DFT results

[r²SCAN+rVV10//rev-vdW-DF2] dissociation of adsorbed CH₃CH₂CH into adsorbed CH₃CH₂C and H on Ru(0001) (remark: not checked against measurements): reaction energy (each species adsorbed separately) = -0.78 eV
[r²SCAN+rVV10//rev-vdW-DF2] dissociation of adsorbed AlF₃ into adsorbed AlF₂ and F on Mo(110) (remark: this method puts whole depositions too far uphill): reaction energy (each species adsorbed separately) = 0.45 eV
[optB88-vdW//r²SCAN+rVV10] amorphous SiO₂ with 4.1 OH per 100 Å² of surface, reaction O-H* + RuO4 → O-RuO3(OH)* at a full inhibitor layer of trimethoxy(propyl)silane (bound by Si(nPr)(OMe)3 + H* → SiC5H13O2* + CH4O; 2.8 per nm²), 1.45 nm² cell (remark: not checked against measurements; one patch of a glass that a learned potential made; the slab has a lower form): reaction energy (from the separated reactants to the adsorbed products) = 1.28 eV